First-principles data

With DFT-PBEsol, we obtain for the (010) SrSn₅ surface (space group Immm) (13.9 Å thin film) (remark: doubtful: the k-mesh, or the interpolation on it, may be too coarse) an E_vac − E_F of 3.93 eV.
Calculations on Cd2SiGeO6 (space group R3) with RPA@r2SCAN yield a CdSiO₃–CdGeO₃ mixing energy (R3̄ endmembers as reference) of 1.379 meV atom⁻¹.
Calculations on the (100) La₂OSe₂ surface (space group Cmc2₁) (8.3 Å thin film) with DFT-HSE06 yield a valence band maximum below the vacuum level of 4.97 eV.
With PBEsol+U, we obtain for Hf substituting for Mg in MgMoN2 (space group P63/mmc) (1 in 8) a calculated largest gap near E_F of 0.273 eV and a calculated E_LUMO − E_HOMO of 0.000 eV.
Calculations on the (010) AgZnGaSe₃ surface (space group Cm) (10.0 Å thin film) with SevenNet-0 (machine-learned potential) yield a surface energy of 0.22 J m⁻².
Calculations on ordered Sc₂Te₁.₇₅Se₁.₂₅ (space group Pm) with DFT-r2SCAN yield a mean Se–neighbor distance (4 nearest neighbors) of 2.869 Å and a mean Te–neighbor distance (4 nearest neighbors) of 2.958 Å.
With DFT-HSE06, we obtain for TaRuCo (space group P6₃/mmc) an electronic DOS in a window of about ±0.4 eV centered on the Fermi energy of 0.384 states/eV per atom.
Calculations on Pt₂Pd₈MgInGe₂ (space group I4/mmm) with DFT-r2SCAN yield a calculated energy gap of 0.00 eV.
With BLYP, we obtain for La₂In (space group Pnma) an electronic DOS in a window of about ±0.4 eV centered on the Fermi energy of 1.202 states/eV per atom.
With r2SCAN+D3(BJ), we obtain for a substitutional nitrogen impurity at the oxygen site (site 3 of 3) in V₂O₅ (vanadium pentoxide) (space group P2₁/c) (with 5% nitrogen) a net spin magnetisation per cell of 1 μ_B and a maximum local spin moment of 0.627 μ_B.
Calculations on the (101) surface of Sc5PdGa4 (space group P4/mmm) (13.0 Å film) with DFT-r2SCAN yield an E_vac − E_F of 3.65 eV.
With mBEEF, we obtain for a neutral vacancy on the arsenic sublattice (site 2 of 6) in In₂GaAl₃As₆ (space group P3m1) (cell size N_atoms = 36) (remark: doubtful) a net spin magnetisation per cell of 0.333 μ_B and a maximum local spin moment of 0.040 μ_B.
Calculations on a substitutional phosphorus impurity at the iridium site in rutile iridium oxide (1/8 substitution) with DFT-r2SCAN yield an electronic DOS in a window of about ±0.4 eV centered on the Fermi energy of 0.379 states/eV per atom.
Calculations on a substitutional chromium impurity at the vanadium site (site 3 of 3) in V₃SnO₈ (space group P1) (1/9 substitution) with DFT-HSE06 yield a calculated largest gap near E_F of 2.187 eV, a calculated E_LUMO − E_HOMO of 2.187 eV, a net spin magnetisation per cell of 10 μ_B and a maximum local spin moment of 2.558 μ_B.
Calculations on the (0001) V₃Ru₂Fe₂ surface (space group R3̄m) (5.9 Å thin film) with DFT-r2SCAN (remark: doubtful) yield a surface energy of 2.72 J m⁻².
With r2SCAN+rVV10, we obtain for the (010) Sc₂TiRu₃Si₃ surface (space group Amm2) (5.8 Å thin film) an electronic DOS in a window of about ±0.2 eV centered on the Fermi energy of 0.785 states/eV per atom.
With TM, we obtain for a substitutional lithium impurity at the zinc site (next to 1 Ge and 4 Zn) in Sr₂Zn₅Ge₃ (space group Cmm2) (1/15 substitution) an electronic DOS in a window of about ±0.4 eV centered on the Fermi energy of 0.267 states/eV per atom.
With DFT-r2SCAN, we obtain for a substitutional iron impurity at the nickel site in Ni₂B (dinickel boride) (space group I4/mcm) (1/16 substitution) a ΔE_sub of 0.35 eV.
Calculations on a substitutional bismuth impurity at the magnesium site in Mg₂AgInS₄ (space group I4̄2m) (1/10 substitution) with DFT (LDA) (remark: doubtful: it includes the strain energy of another functional's geometry) yield a ΔE_sub of 4.21 eV.
Calculations on Sr₃La₃ScSe₈ (space group R3̄m) with DFT-r2SCAN yield an electronic DOS in a window of about ±0.4 eV centered on the Fermi energy of 0.388 states/eV per atom.
With DFT-r2SCAN, we obtain for the (010) Ag₂HgSiSe₃Te surface (space group Cm) (4.2 Å thin film) a calculated energy gap of 1.56 eV.
With DFT-r2SCAN, we obtain for ordered In₀.₈₇₅Al₀.₁₂₅P₀.₈₇₅As₀.₁₂₅ (space group Pm) a calculated largest gap near E_F of 1.061 eV and a calculated E_LUMO − E_HOMO of 1.061 eV.
Calculations on YSc4N5 (space group C2/m) with DFT-r2SCAN yield an average volume per atom of 12.1 A^3/atom.
Calculations on a thin (100)-oriented layer of Pd₂Au₆Al (thickness ≈ 14 Å, indices referred to the ordered cell, Cu substituted for the outermost Au) with AM05 yield an E_vac − E_F of 4.70 eV.
With DFT-PBEsol, we obtain for a substitutional indium impurity at the aluminum site in Ti₃AlB₄ (space group Pmmm) (1/4 substitution) a ΔE_sub of 0.96 eV.
Calculations on a substitutional vanadium impurity at the germanium site in Sc₅Ge₃ (space group P6₃/mcm) (1/12 substitution) with DFT-r2SCAN yield an electronic DOS in a window of about ±0.4 eV centered on the Fermi energy of 0.633 states/eV per atom, a spin polarization near the Fermi level of -7.92 %, a net spin magnetisation per cell of 4.473 μ_B and a maximum local spin moment of 2.783 μ_B.
Calculations on the (101̄0) Hf₆GeAs₂ surface (space group P6̄2m) (12.4 Å thin film) with HSE12s yield an E_vac − E_F of 3.84 eV.
With DFT (LDA), we obtain for the (010) TiMo₃ surface (space group Immm) (6.6 Å thin film) an electronic DOS in a window of about ±0.2 eV centered on the Fermi energy of 1.324 states/eV per atom.
Calculations on LaZr₂Sn (space group Cmcm) with AM05 (remark: doubtful: it includes the strain energy of another functional's geometry) yield a formation enthalpy of -0.44 eV atom⁻¹.
Calculations on V₃CrAl₅ (space group Imm2) with PBEsol+DMFT yield a calculated energy gap of 0.00 eV.
Calculations on a neutral vacancy on the magnesium sublattice (site 3 of 3) in Mg₇Sb (space group P6̄m2) (48-atom cell, Mg-rich growth conditions) with DFT-r2SCAN (remark: doubtful) yield a defect formation energy of 0.57 eV.
Calculations on the (100) PbSnSe₂ surface (space group P4/nmm) (4.4 Å thin film) with rev-vdW-DF2 yield an EA of 3.55 eV.